Crystal & Space group & System & Theory & Remark & Result \\
\hline
clean amorphous InGaZnO$_{4}$ surface & - & Si atom (in C3H9Si; bonded to 3 C, and to O of the surface) of reacted SiMe3Cl (split into C3H9Si (on O) and Cl (on Zn)), at a coverage of 0.86/nm² & PBEsol ΔSCF on r2SCAN+rVV10 geometries & its lab check passed, but had no case like this; one small patch, and a learned potential made the glass; other products may be lower & Si 2p3/2 core ionization energy (relative to the vacuum level of the surface with no adsorbate, calibrated using one experimental peak) 106.82 eV \\
Co(CO)$_{3}$⁻ formation by electron attachment to gas-phase CoI(CO)$_{3}$ with loss of a neutral iodine atom & - & - & PBE0-D3(BJ)//ωB97X-D3(BJ) & not checked against measurements; the double hybrid and the other functionals disagree; a ground state's spin is unsure & minimum energy thermochemically required for the reaction at 0 K 0.90 eV \\
reaction Rh(CH3C(O)CHC(CH2)O)(cod)* → Rh(cod)* + CH3C(O)CHC(CH2)O* on Rh(211) & - & cod: 1,5-cyclooctadiene & harmonic transition-state theory on RPBE//rev-vdW-DF2 & - & log10 of the rate constant of the forward reaction in s⁻¹ at 200 °C 5.1; log10 of the rate constant of the forward reaction in s⁻¹ at 300 °C 6.5; log10 of the rate constant of the forward reaction in s⁻¹ at 400 °C 7.5; base-10 logarithm of the per-site reverse rate constant in s⁻¹ at 300 °C and unit coverages -2.0 \\
Cu(111) (clean surface) & - & Br atom (bonded to Hf, and to Cu of the surface; one of 2 alike) of intact adsorbed HfBr4, at a coverage of 1.14/nm² & r2SCAN ΔSCF on r2SCAN+rVV10 geometries & not checked against measurements & Br 3d5/2 BE shift (after adding the work function of the surface without adsorbates, reference: Br attached to Hf in HfBr$_{4}$ vapor) -2.34 eV; initial-state Br 3d5/2 chemical shift referenced to Hf-bonded Br in the free HfBr$_{4}$ molecule, after adding the surface's pre-adsorption work function 0.01 eV; electronic relaxation part of the work-function-corrected bromine 3d5/2 XPS shift vs. Br attached to Hf in HfBr$_{4}$ vapour (Φ of the adsorbate-free surface added) -2.35 eV \\
gas-phase reaction Zr(OtBu)4 + HF → ZrF(OtBu)3 + tBuOH & - & - & ωB97M(2)//PBE0-D3(BJ) & not checked against measurements & enthalpy change of the reaction at 298 K -40.4 kJ mol⁻¹ \\
*AlCl$_{2}$ → *AlCl + *Cl over W(110) & - & - & harmonic transition-state theory on RPBE//rev-vdW-DF2 & a pose with a barely broken bond is lower & log10 of the rate constant of the forward reaction in s⁻¹ at 200 °C 13.0; log10 of the rate constant of the forward reaction in s⁻¹ at 300 °C 13.1; log10 of the rate constant of the forward reaction in s⁻¹ at 400 °C 13.1 \\
[SnCl$_{3}$(OH)]2- in aqueous media & - & singlet, see-saw structure & ωB97M-V/SMD//B3LYP-D4 with no outer waters & - & energy of the highest occupied molecular orbital -7.885 eV; lowest unoccupied MO energy (orbital may be spatially diffuse) 0.830 eV; gas-to-solution transfer energy (continuum solvent model) -721.5 kJ mol⁻¹; dipole moment relative to the centre of mass 5.13 D \\
2H-molybdenum disulfide & P6$_{3}$/mmc & gold at the molybdenum position (AuMo), dopant-favourable growth limit, (Δμ_Au, Δμ_Mo) = (-0.18, -2.97) eV with respect to the elements & r2SCAN+rVV10 with HSE06 band edges & a lower state may be missing; not checked against measurements & defect formation energy of the -2 charge state for E$_{F}$ at the valence band edge 6.27 eV \\
HfO$_{2}$ glass & - & reaction Hf-O + H2O → Hf-OH + H-O of one molecule with one Hf-O bond, a single typical 2.48 Å bond between the attacked Hf (bound to 7 O) and the leaving O (bound to 3 Hf, angles to the bond 96° and 138°) & r2SCAN on r2SCAN+rVV10 geometries & the same calculation in r2SCAN+rVV10 missed its lab check on reaction energies; a learned potential made the glass; other bonds change too; the search is unsure in glasses with a metal; includes a lasting rearrangement of the glass; the search may have missed a lower form & net reaction energy E$_{rxn}$ (reference: molecule in vacuum and empty glass matrix, negative values favorable) -0.05 eV \\
Al(CH3)3 adsorbed on Al-terminated RuAl(100) precovered with 6.5 CH3 per nm² & - & 1.07 nm² cell & optB88-vdW//rev-vdW-DF2 & the same calculation in rev-vdW-DF2 missed its lab check on clean surfaces; it binds differently on the clean surface & change in E$_{ads}$ with respect to the pristine surface (positive = less strongly bound) 0.88 eV \\
β-silicon nitride & - & boron at the nitrogen position (BN), N(2c) site on the threefold axis, neutral, off-center B, directionally averaged & HSE06 (partly with r2SCAN force constants) + T-matrix and Boltzmann transport & the same calculation in r2SCAN missed its lab check; this method makes the pure crystal's conductivity far too high & 300 K lattice thermal conductivity at a defect density of 1E17 cm-3 204 W/(m K); κ$_{L}$ at room temperature with 1 × 10¹⁸ defects/cm³ 203 W/(m K); lattice thermal conductivity (LTC) with 1 × 10^19 defects/cm^3 at room temperature 190 W/(m K); κ$_{ph}$ (T = 300 K, N$_{def}$ = 1 × 10²⁰ cm⁻³) 133 W/(m K); κ$_{L}$ at room temperature with 1 × 10²¹ defects/cm³ 64.2 W/(m K) \\
amorphous In-Zn oxide (In:Zn = 1:1) & - & O atom (bonded to 2 In and 2 Zn; 3.31 Å from the defect) at an O vacancy (charge +2; the missing O was bonded to 1 In and 3 Zn; nearest metals Zn at 2.0 Å, Zn at 2.2 Å, Zn at 2.5 Å, In at 2.6 Å and Zn at 3.4 Å) & HSE06 on r2SCAN geometries & such values missed their lab check; a learned potential made the glass & C_Q (e²qQ/h) of ¹⁷O -2.68 MHz \\
charge-compensated Mg-doped HfO$_{2}$, space group Pbcn (No. 60), 3.12% cation-site doping, 1.56% of O sites vacant & - & on a (111) polar-phase template at +3% epitaxial strain, in its own energetically favored orientation, one Hf$_{31}$MgO$_{63}$ quasirandom configuration & r2SCAN & not checked against measurements & pseudocubic lattice parameter, shortest axis 5.016 Å; intermediate axis length of the pseudocubic unit cell 5.220 Å; longest edge of the pseudocubic cell 5.580 Å \\
gas-phase reaction Al(dmp)3 → Al(dmp)2 + dmp & - & dmp: 3-dimethylaminopropyl & a collision-limit estimate on r2SCAN-D4//PBE0-D3(BJ) & not checked against measurements & log10(k∞,max/s⁻¹) at 200 °C -11.3; log10(k∞,max/s⁻¹) at 300 °C -5.5; log10(k∞,max/s⁻¹) at 400 °C -1.4 \\
an O vacancy in amorphous In-Ga-Zn oxide (In:Ga:Zn = 4:1:1) & - & 174-atom sample no. 5 & r2SCAN + transition-state theory & a learned potential made the glass; not checked against measurements; a lower path may be missing & log10 of the defect diffusion coefficient in cm²/s for charge state +2 at 100 °C -21.4; log10 of the defect diffusion coefficient in cm²/s for charge state +2 at 200 °C -16.8; log10 of the defect diffusion coefficient in cm²/s for charge state +2 at 300 °C -13.8; log10 of the defect diffusion coefficient in cm²/s for charge state +2 at 400 °C -11.7 \\
thermally activated atomic layer deposition of Al3Ti on the Al termination of Al3Ti(110) by successive exposures to Ti[CH3CH(CH3)O]4, AlCl3 and then H2 & - & doses: 10 Pa for 2 s then 100 Pa for 10 s then 100 Pa for 10 s, with 5 s purges & a mean-field microkinetic model on rev-vdW-DF2 (worse than guessing on published processes) & this model missed its lab check; the model has no sink for the precursor's carbon, so any that stays limits growth; saturation is unsure, as dense layers rebuild the surface; etching, with solid Al2O3 favoured; that may be false, as this functional puts deposition too far uphill & net Al deposition per ALD cycle at 300 °C -1.7 atoms/nm²; net Ti deposition per ALD cycle at 300 °C -0.58 atoms/nm² \\